Simulation summary

CdAsP (I212121) was studied in r2SCAN+rVV10, where its modulus of elasticity in shear equals 26 GPa and its E-modulus equals 66 GPa. Within r2SCAN meta-GGA, CaY$_2$Ga$_6$ intermetallic (P6/mmm) is found to have a modulus of elasticity in shear of 55 GPa and an E-modulus of 132 GPa. MgIrB (Pnma) was studied in r2SCAN+rVV10, where its modulus of elasticity in shear equals 85 GPa and its E-modulus equals 221 GPa. Within r2SCAN meta-GGA, PtCuAsSe$_2$ (Cmc2$_1$) is found to have a modulus of elasticity in shear of 43 GPa and an E-modulus of 113 GPa. TmZr$_3$ intermetallic (P6$_3$/mmc) was studied in r2SCAN meta-GGA, where its modulus of elasticity in shear equals 44 GPa and its E-modulus equals 113 GPa. Within r2SCAN meta-GGA, the palladium copper telluride Pd$_6$CuTe (Fm$\bar{3}$m) is found to have a modulus of elasticity in shear of 28 GPa and an E-modulus of 78 GPa. Within r2SCAN+rVV10, CsHg intermetallic (P$\bar{1}$) is found to have a modulus of elasticity in shear of 3 GPa and an E-modulus of 9 GPa. La2I3Cl3 (P-6) was studied in r2SCAN+rVV10, where its modulus of elasticity in shear equals 18 GPa and its E-modulus equals 45 GPa. Ca$_3$Rh$_4$Ga$_4$ intermetallic (I$\bar{4}$3m) was studied in r2SCAN meta-GGA, where its modulus of elasticity in shear equals 37 GPa and its E-modulus equals 98 GPa. Within r2SCAN meta-GGA, Sr3Ag4Ge4 (Immm) is found to have a modulus of elasticity in shear of 28 GPa and an E-modulus of 72 GPa. the gallium chromium oxide GaCrO$_3$ (R32) was studied in r2SCAN meta-GGA, where its modulus of elasticity in shear equals 115 GPa and its E-modulus equals 298 GPa. Within r2SCAN+rVV10, Ge$_2$Te$_2$Se (Fdd2) is found to have a modulus of elasticity in shear of 9 GPa and an E-modulus of 23 GPa. Within r2SCAN meta-GGA, TiNb$_{12}$Sn$_3$ intermetallic (Pmmm) is found to have a modulus of elasticity in shear of 57 GPa and an E-modulus of 155 GPa. Within r2SCAN+rVV10, the thallium magnesium sulfide Tl$_2$Mg$_2$S$_5$ (P$\bar{3}$m1) is found to have a modulus of elasticity in shear of 17 GPa and an E-modulus of 45 GPa. HfAu intermetallic (P4/nmm) was studied in r2SCAN meta-GGA, where its modulus of elasticity in shear equals 67 GPa and its E-modulus equals 175 GPa. V$_2$Mn$_4$Al$_3$ intermetallic (I4/mmm) was studied in r2SCAN meta-GGA, where its modulus of elasticity in shear equals 58 GPa and its E-modulus equals 147 GPa.